DFT results

Compound  Case  Functional  Remark  Common logarithm of the net per-site reaction rate in s⁻¹ at 150 °C, competition from other reactions ignored  Common logarithm of the net per-site reaction rate in s⁻¹ at 250 °C, competition from other reactions ignored  Common logarithm of the net per-site reaction rate in s⁻¹ at 350 °C, competition from other reactions ignored  Common logarithm of the net per-site reaction rate in s⁻¹ at 450 °C, competition from other reactions ignored
model SiOCH: methylated a-SiO₂, 2.8 Si-CH₃ nm⁻², 1.4 OH nm⁻²  reaction O-H* + Si(nBu)(OH)3 → O-Si(nBu)(OH)2* + H2O (Si(nBu)(OH)3 = butyltrihydroxysilane), A = 1.45 nm², P = 10 Pa  transition-state theory on optB88-vdW//r²SCAN+rVV10  r2SCAN+rVV10 missed its lab check on sticking probabilities; one patch of a glass that a learned potential made; the slab may have a lower form; with estimated vibrations  -4.8  -4.4  -4.2  -4.1